First-principles data

1. triclinic Sn3Pb5O12 (P1, no. 1): GGA-PBEsol (remark: without LO-TO splitting) maximum zone-center phonon frequency (no LO-TO splitting) 602 cm-1
2. orthorhombic Mg2Cd2SeS3 (Pmm2, no. 25): PET-OMat-S (machine-learned potential) shear sound speed (polycrystalline) 2.832 km s⁻¹, elastic Debye temperature θD 344.7 K
3. orthorhombic La3Y3Zn3Al2Ga (Imm2, no. 44): HSE theoretical band gap Eg 0.00 eV
4. tetragonal Ti3ZnAl2 (P4/mmm, no. 123): r²SCAN a 2.801 Å, c-axis lattice parameter 12.04 Å, crystal density 4.623 g/cm^3, average nearest-neighbour interatomic distance 2.791 Å, mean separation ⟨d⟩ between aluminum and its 12 closest neighbors 2.826 Å